Simulation summary

compound  space group  case  method  remark  result
amorphous In-Ga-Zn oxide (In:Ga:Zn = 1:1:4)  -  In atom (bonded to 5 O; 3.91 Å from the defect) at interstitial H (charge +1; as a hydroxyl; nearest metals Zn at 2.4 Å, Zn at 2.4 Å, Zn at 2.4 Å, Zn at 2.6 Å and In at 2.7 Å)  HSE06 on r2SCAN geometries  such values missed their lab check, which had only other elements; a learned potential made the glass; includes a lasting rearrangement of the glass  quadrupole coupling C_Q of ¹¹⁵In -192 MHz
gaseous [CuH]2  -  name: copper monohydride dimer  binary-encounter-Bethe (BEB) theory on G0W0 levels//ωB97X-D3(BJ)  not checked against measurements  electron-impact ionization rate coefficient (Maxwellian electrons, kT = 2 eV) 4.6e-16 m³/s; electron-impact ionization rate coefficient (Maxwellian electrons, kT = 3 eV) 2.9e-15 m³/s; electron-impact ionization rate coefficient (Maxwellian electrons, kT = 5 eV) 1.5e-14 m³/s; electron-impact ionization rate coefficient (Maxwellian electrons, kT = 10 eV) 6.4e-14 m³/s
rock-salt MgO supercell with 6 of its 16 Mg atoms replaced by Be  -  lowest arrangement found, stress-free, space group P1, pseudocubic axes a ≤ b ≤ c  DFT (PBEsol)  the same calculation in r2SCAN+rVV10 missed its lab check; the rock-salt cell is probably only metastable; the rock-salt cell is far from its ideal form  soft-mode frequency along a 589 cm-1; soft-mode frequency along c 99 cm-1; soft-mode share of the ionic permittivity along c 0.57
amorphous 4:2:3 indium-gallium-zinc oxide  -  Ga atom (bonded to 4 O; 3.92 Å from the defect) at an O vacancy (charge +2; the missing O was bonded to 4 In; nearest metals In at 2.3 Å, In at 2.5 Å, In at 2.6 Å, Zn at 3.2 Å and In at 3.4 Å)  LAK on r2SCAN geometries  such values missed their lab check; a learned potential made the glass  quadrupole coupling C_Q of ⁷¹Ga -13.6 MHz
β-Si3N4(0001) with 6.0 NH2 and 6.0 NH per nm²  -  band of the antisymmetric N-H stretch of NH2 bonded to Hf (2 modes per cell) at the reacting site after the step N-Hf(NH2)(NEtMe)2* + NH3 → N-Hf(NH2)2(NEtMe)* + HNEtMe (earlier: Hf(NEtMe)4 binds at N-H and loses NEtMe as HNEtMe, then NH3 replaces the grafted group's NEtMe with NH2, releasing HNEtMe), 1.5 nm² cell  rev-vdW-DF2  such values missed their lab check in r2SCAN+rVV10; the product may have lower forms  harmonic wavenumber (intensity-weighted mean) 3479 cm-1
non-crystalline In-Ga oxide of metal composition In:Ga = 1:2  -  O atom (bonded to 3 In and 1 Ga; to 2 In and 1 Ga without the defect; 2.40 Å from the defect) at interstitial H (charge -1; as H on metal; nearest metals Ga at 1.8 Å, In at 2.0 Å, In at 2.1 Å, Ga at 3.0 Å and Ga at 3.6 Å)  DFT (r2SCAN)  not checked against measurements; a learned potential made the glass; usually not the lowest form at this charge; without the cell's charged background, about 0.2 eV higher per unit of positive charge; with the core hole its sign may differ  initial-state O 1s binding-energy shift (relative to its element's mean in the defect-free film) 0.38 eV; initial-state O 1s binding-energy shift (relative to the same atom without the defect) 0.11 eV
trigonal tantalum hemicarbide (Ta2C)  No. 164  Nb_i migration  PBEsol on r2SCAN geometries  not checked against measurements; a lower, disordered structure isn't counted  migration barrier (within the (001) plane) 2.88 eV; migration barrier (in all three dimensions) 3.17 eV; solution energy at the highest saddle (against bulk Nb) 10.74 eV
wurtzite gallium nitride  No. 186  nearest-neighbor F_N–Ge_Ga pair, in its lowest form at each charge  DD-r2SCAN  the pair may not be bound; not checked against measurements  transition level above valence band (+3/+1) 1.67 eV; pressure coefficient of the transition level's height above the valence band (+3/+1) -9 meV/GPa; pressure coefficient of the transition level's depth below the conduction band (+3/+1) 46 meV/GPa
non-crystalline Ga2O3  -  H atom (of a hydroxyl; nearest O at 1.003 and 1.61 Å; its O has Ga at 1.85 Å (which has 5 O), Ga at 2.01 Å (6 O)) at interstitial H (charge -1; as a hydroxyl; nearest metals Ga at 2.4 Å, Ga at 2.5 Å, Ga at 2.7 Å, Ga at 3.3 Å and Ga at 3.3 Å)  LAK on r2SCAN geometries  such values missed their lab check, which had only other elements; a learned potential made the glass; metals trap two of the electrons; includes a lasting rearrangement of the glass  quadrupole coupling C_Q of ²H 0.178 MHz; field-gradient asymmetry η 0.14
H-capped Ge(111) (every first-layer Ge bearing a single H)  -  ordered monolayer of the alkene C10H20 (Ge-H* + R-CH=CH2 → Ge-CH2CH2R*, R = octyl)  optB88-vdW on rev-vdW-DF2 geometries  not checked against measurements; a small difference, which magnifies errors  reaction energy per added molecule (on going from 3.61 to 4.81 per nm², negative if favourable) -2.4 eV
ordered Hf0.5Zr0.5O2  No. 7  nearest-neighbor Ta_Hf–v_Zr pair, an ordered alloy, in its lowest form at each charge  hybrid DFT (HSE06)  its two charges lie on unlike sites or axes; not checked against measurements  transition level above valence band (-3/-4) 5.22 eV
gas-phase protolysis Co(acac)2 + HN(CH3)2 → Co(N(CH3)2)(acac) + Hacac  -  Hacac: acetylacetone (enol), acac: acetylacetonate  collision-limit rate theory on ωB97M-V//ωB97X-D3(BJ)  this method missed its lab check on rates; no saddle was found, and the real rate may be far lower  log10 of an upper bound on the rate constant in cm³ molecule⁻¹ s⁻¹ (100 °C, high-pressure limit) -29.8; log10 of an upper bound on the rate constant in cm³ molecule⁻¹ s⁻¹ (200 °C, high-pressure limit) -25.1; log10 of an upper bound on the rate constant in cm³ molecule⁻¹ s⁻¹ (300 °C, high-pressure limit) -22.1; log10 of an upper bound on the rate constant in cm³ molecule⁻¹ s⁻¹ (400 °C, high-pressure limit) -19.9